Computed values

compound & case & method & remark & thermochemical threshold energy at 0 K [eV] \\
\hline
the gas-phase dissociative electron attachment e⁻ + MoCp(allyl)(CO) → MoCp(CO) + allyl⁻ & - & r2SCAN-D4//ωB97X-D3(BJ) & not checked against measurements; a ground state's spin is unsure & 2.90 \\
gas-phase dissociative electron attachment e⁻ + nBuNH2 → nBu + NH2⁻ & parent molecule: butylamine & ωB97M-V//ωB97X-D3(BJ) & not checked against measurements & 2.94 \\
gas-phase dissociative electron attachment e⁻ + AlMe2(NHMe) → AlMe2⁻ + NHMe & - & ωB97M-V//ωB97X-D3(BJ) & not checked against measurements & 3.49 \\
GaH$_{2}$(OH$_{2}$)⁺ + H + 2e⁻ channel in electron ionization of gaseous GaH$_{3}$(OH$_{2}$) & - & PBE0-D3(BJ)//ωB97X-D3(BJ) & not checked against measurements & 9.18 \\
the gas-phase dissociative ionization e⁻ + HNsBu2 → NsBu2 + H⁺ + 2 e⁻ & parent molecule: di-sec-butylamine & PBE0-D3(BJ)//ωB97X-D3(BJ) & - & 17.39 \\
gas-phase reaction e + ZnFCl → ZnCl + F⁺ + 2e & - & B2GP-PLYP-D3(BJ)//ωB97X-D3(BJ) & not checked against measurements & 22.48 \\
gas-phase dissociative electron attachment e⁻ + GaCl2(SMe) → GaCl(SMe) + Cl⁻ & - & r2SCAN-D4//ωB97X-D3(BJ) & not checked against measurements & 0.61 \\
the gas-phase dissociative electron attachment e⁻ + CrO2HEt → CrO2H + C2H5⁻ & - & ωB97M-V//ωB97X-D3(BJ) & not checked against measurements; unsure, as CCSD(T) disagrees; the double hybrid and the other functionals disagree & 2.44 \\
gas-phase reaction e + CHBrI → CHI + Br⁺ + 2e & - & B2GP-PLYP-D3(BJ)//ωB97X-D3(BJ) & not checked against measurements; a ground state's spin is unsure & 14.78 \\
gas-phase dissociative electron attachment e⁻ + Ti(CH2SiMe3)Cl3 → TiCl3 + CH2SiMe3⁻ & - & ωB97M-V//ωB97X-D3(BJ) & not checked against measurements & 1.40 \\
dissociative electron capture by gaseous CF$_{2}$ClBr to give CF$_{2}$Br + Cl⁻ & - & B2GP-PLYP-D3(BJ)//ωB97X-D3(BJ) & not checked against measurements & -0.20 \\
the gas-phase dissociative electron attachment e⁻ + BCl2(PH3) → BCl(PH3)⁻ (rearranged) + Cl & - & ωB97M-V//ωB97X-D3(BJ) & not checked against measurements & 1.22 \\
the gas-phase dissociative electron attachment e⁻ + Fe(OH)2 → Fe(OH) + OH⁻ & - & CCSD(T)//ωB97X-D3(BJ) & not checked against measurements; a ground state's spin is unsure & 2.86 \\
gas-phase dissociative ionization e⁻ + AlCl(OEt) → AlCl + OEt⁺ (rearranged) + 2 e⁻ & - & ωB97M-V//ωB97X-D3(BJ) & not checked against measurements & 8.84 \\
gas-phase reaction e + TaCl → Ta⁺ + Cl + 2e & - & B2GP-PLYP-D3(BJ)//ωB97X-D3(BJ) & not checked against measurements; includes a large, rough spin-orbit shift; a ground state's spin is unsure; spin-contaminated; an atom's spin-orbit lowering may be too small & 11.87 \\
gas-phase reaction e + MgHCl → MgCl + H⁺ + 2e & - & r2SCAN-D4//ωB97X-D3(BJ) & not checked against measurements & 16.42 \\
the gas-phase dissociative electron attachment e⁻ + MnOBr → MnO⁻ + Br & - & ωB97M-V//ωB97X-D3(BJ) & not checked against measurements; spin-contaminated & 1.72 \\
dissociative electron capture by gaseous CH$_{2}$OH to give HOCH + H⁻ & parent molecule: hydroxymethyl radical & B2GP-PLYP-D3(BJ)//ωB97X-D3(BJ) & not checked against measurements & 3.03 \\
gas-phase dissociative ionization e⁻ + Pd(PMe3) → Pd + PMe3⁺ + 2 e⁻ & - & PBE0-D3(BJ)//ωB97X-D3(BJ) & not checked against measurements & 9.68 \\
the gas-phase dissociative ionization e⁻ + nBuNH2 → nBu⁺ (rearranged) + NH2 + 2 e⁻ & parent molecule: butylamine & CCSD(T)//ωB97X-D3(BJ) & - & 10.72 \\
gas-phase ion-pair formation e⁻ + GeH2(OMe)2 → GeH(OMe)2⁺ + H⁻ + e⁻ & - & CCSD(T)//ωB97X-D3(BJ) & not checked against measurements & 9.82 \\
gas-phase dissociative ionization e⁻ + MoCp(CO) → Mo(CO) + Cp⁺ + 2 e⁻ & - & CCSD(T)//ωB97X-D3(BJ) & not checked against measurements; some of this molecule's thresholds have a large triples correction; a ground state's spin is unsure & 12.72 \\
gas-phase dissociative attachment (e + TiO(OH)$_{2}$ → OH⁻ + TiO(OH)) & - & CCSD(T)//ωB97X-D3(BJ) & not checked against measurements; some of this molecule's thresholds have a large triples correction & 3.75 \\
gas-phase dissociative ionization e⁻ + ScCl2(OEt) → ScCl2 + OEt⁺ (rearranged) + 2 e⁻ & - & CCSD(T)//ωB97X-D3(BJ) & not checked against measurements & 11.84 \\
gas-phase ion-pair formation e⁻ + HNMe2 → NMe2⁺ + H⁻ + e⁻ & parent molecule: dimethylamine & CCSD(T)//ωB97X-D3(BJ) & not checked against measurements; a ground state's spin is unsure; the ion is taken intact, though it has a lower isomer & 12.18 \\
gas-phase dissociative ionization e⁻ + BCl2(OtBu) → BCl(OtBu)⁺ + Cl + 2 e⁻ & - & ωB97M-V//ωB97X-D3(BJ) & not checked against measurements & 11.09 \\
gas-phase dissociative electron attachment e⁻ + GeH3(SiMe3) → GeH2(SiMe3)⁻ + H & - & B2GP-PLYP-D3(BJ)//ωB97X-D3(BJ) & not checked against measurements & 1.75 \\
gas-phase ion-pair formation e⁻ + InMe(O2CH) → InMe⁺ + O2CH⁻ + e⁻ & - & r2SCAN-D4//ωB97X-D3(BJ) & not checked against measurements & 7.00 \\
gas-phase dissociative electron attachment e⁻ + PH2(NHtBu) → PH(NHtBu)⁻ + H & - & ωB97M-V//ωB97X-D3(BJ) & not checked against measurements & 2.48 \\
the gas-phase dissociative ionization e⁻ + AcOMe → CH3CO + OCH3⁺ (rearranged) + 2 e⁻ & parent molecule: methyl acetate & B2GP-PLYP-D3(BJ)//ωB97X-D3(BJ) & this method's mean absolute error is over its lab check's limit & 11.36 \\
gas-phase dissociative electron attachment e⁻ + Mo(NtBu)(NMe2)2 → Mo(NMe2)2⁻ + NtBu & - & B2GP-PLYP-D3(BJ)//ωB97X-D3(BJ) & not checked against measurements; the double hybrid and the other functionals disagree; a ground state's spin is unsure; spin-contaminated & 4.78 \\
reaction Sr(OH)(g) + e⁻ → Sr(g) + OH⁺(g) + 2e⁻ & - & ωB97M-V//ωB97X-D3(BJ) & not checked against measurements & 16.91 \\